First-principles data

When a Ga atom (bonded to 4 O; 3.93 Å from the defect) at an O vacancy (charge 0; the missing O was bonded to 3 Ga; nearest metals Ga at 1.4 Å, Ga at 1.7 Å, Ga at 2.4 Å, Ga at 3.5 Å and In at 3.6 Å) in amorphous phase of In-Ga-Zn-O with 1:4:1 cation stoichiometry is calculated with LAK on r2SCAN geometries (remark: such values missed their lab check; a learned potential made the glass), the quadrupole interaction constant C_Q of the ⁷¹Ga nucleus is -17.0 MHz.
We ran HSE06 on r2SCAN geometries on a Ga atom (neighbours O at 1.81, 1.95 and 1.96 Å; H at 1.51 Å; nearest metal Ga at 2.79 Å; 1.51 Å from the defect) at an O vacancy with one H 3.4 Å away (charge +1; as H on metal; the missing O was bonded to 1 In and 3 Ga; the metals nearest to the vacant site are Ga at 1.8 Å, Ga at 2.0 Å, Ga at 2.2 Å, In at 2.7 Å and Ga at 3.3 Å) in non-crystalline In-Ga oxide of metal composition In:Ga = 1:2 (remark: such values missed their lab check; a learned potential made the glass) and found that its quadrupole interaction constant C_Q of the ⁷¹Ga nucleus is -47.0 MHz and its η (EFG) is 0.50.
When a Ga atom (bonded to 4 O; 3.80 Å from the defect) at interstitial H (charge -1; as H on metal; nearest metals Ga at 1.7 Å, In at 2.1 Å, Zn at 3.5 Å, Ga at 3.6 Å and Ga at 3.8 Å) in amorphous phase of In-Ga-Zn-O with 1:2:1 cation stoichiometry is calculated with HSE06 on r2SCAN geometries (remark: such values missed their lab check; a learned potential made the glass; usually not the lowest form at this charge; includes a lasting rearrangement of the glass), the quadrupole interaction constant C_Q of the ⁷¹Ga nucleus is -17.2 MHz.
When a Ga atom (neighbours O at 1.82, 1.83, 1.87 and 1.92 Å; nearest metal Ga at 2.98 Å; 2.06 Å from the defect) at an O vacancy (charge +2; the missing O was bonded to 3 Ga; nearest metals Ga at 2.0 Å, Ga at 2.1 Å, Ga at 2.7 Å, Ga at 2.9 Å and Ga at 3.3 Å) in non-crystalline Ga-Zn oxide of metal composition Ga:Zn = 5:1 is calculated with LAK on r2SCAN geometries (remark: such values missed their lab check; a learned potential made the glass; includes a lasting rearrangement of the glass), the quadrupole interaction constant C_Q of the ⁷¹Ga nucleus is 35.1 MHz and the η (EFG) is 0.25.